First-principles data

According to hybrid DFT (HSE06), KGaCl<sub>4</sub> (Pnma, orthorhombic) has a calculated smallest direct gap of 6.03 eV and a calculated SOC-corrected band gap of 6.02 eV.